DFT results

| Formula | Case | Functional | Local spin population from Voronoi analysis [electrons] |
|---|---|---|---|
| beta-Si3N4 | Mn(Si) center, charge +1, spin 1, about Cs symmetry, nucleus: Si with 4 N at 1.72 to 1.78 Å, 3.02 Å from the atom with the most spin | PBEsol on HSE06 geometries | 0.007 |